{"compound": "gaseous SnCl2(OtBu)", "system": "name: (tert-butoxo)dichlorotin", "method": "ωB97M-V//ωB97X-D3(BJ)", "remark": "not checked against measurements; the ion is at best metastable", "AIE [eV]": 8.00}
{"compound": "gaseous C4H2F3 (SMILES F[C]1C=CC1(F)F)", "method": "ωB97M-V//ωB97X-D3(BJ)", "remark": "not checked against measurements", "AIE [eV]": 7.83}